initially bare Ta(110), after adsorbing 1.1 O per nm², reaction 1/2 O2(g) → O(surface), 0.92 nm² cell | RPBE//r²SCAN+rVV10 (remark: r2SCAN+rVV10 missed its lab check) | mean ΔE_rxn from zero up to this coverage -4.56 eV